Ru(acac)3 adsorbed on Ru(0001) precovered with 23.9 B per nm², 1.59 nm² cell, acac: acetylacetonate / rev-vdW-DF2 (remark: the search may have missed a lower arrangement of the layer) / shortest O-B distance (adsorbate O, surface B) 1.49 angstrom / shortest C-B distance (adsorbate C, surface B) 1.66 angstrom / longest C-C bond length in the adsorbate 1.51 angstrom / longest ruthenium-oxygen bond length in the adsorbate 2.11 angstrom / longest carbon-oxygen bond length in the adsorbate 1.39 angstrom / Ru–C bond distance in the adsorbate 2.11 angstrom